Computed values

At the r2SCANh level, orthorhombic Nd3SbO7 (Cmcm, orthorhombic) (remark: 4f levels left out) shows a calculated direct gap E_g^dir of 4.70 eV. At the r2SCAN+rVV10 level, orthorhombic RbRu3O6 (Cmcm, orthorhombic) shows a crystal density of 5.24 g/cm³, an energy relative to competing phases of 85 meV/atom, an E_coh per atom of 5.01 eV atom⁻¹ and a DOS(E_F) of 0.23 per eV per atom. At the r2SCAN meta-GGA level, Sr3Mg4Hg2Ge6 (I4/mmm) shows an atomic volume of 24 A^3/atom. According to HSE06 hybrid DFT, trigonal YTiTaO6 (P-31c, trigonal) has a calculated direct gap E_g^dir of 5.18 eV, a crystal density of 6.17 g/cm³ and an energy relative to competing phases of 23 meV/atom. At the DFT (PBE) level, tetragonal LuFe2P2 (I4/mmm, tetragonal) shows a formation energy of -1.0 eV atom⁻¹. At the DD-r2SCANH with spin-orbit coupling level, orthorhombic RaLuCuSe3 (Cmcm, orthorhombic) shows an offset of the lowest direct gap above the band gap computed with DD-r²SCANH of 0.27 eV. At the DFT (PBE) level, rhombohedral AlVO3 (R3c, rhombohedral) shows a crystal density of 4.40 g/cm³, an energy relative to competing phases of 95 meV/atom, an E_coh per atom of 6.17 eV atom⁻¹ and a DOS(E_F) of 0.51 per eV per atom. According to r2SCAN+U, orthorhombic MnO (Pmn21, orthorhombic) has a crystal density of 4.28 g/cm³ and an energy relative to competing phases of 54 meV/atom. When MnO (cubic, Fm-3m) is measured, the density is 5.37 g/cm³ (298 K).